Simulation summary

CuAu-I ordered In$_{0.5}$Ga$_{0.5}$As, Ti incorporated on the Ga sublattice, 1 in 8 by DFT-PBEsol → length of lattice vector a 4.171 angstrom, c-axis lattice parameter 5.878 angstrom, ⟨d$_{NN}$⟩ (dopant site, 4-fold coordination) 2.500 angstrom, relative change in volume per atom 0.317 %